Simulation summary

Compound & Space group & Case & Theory & Work function [eV] \\
\hline
CaSmGa & P6$_{3}$/mmc, no. 194 & (10$\bar{1}$3) facet & r2SCAN & 3.0 \\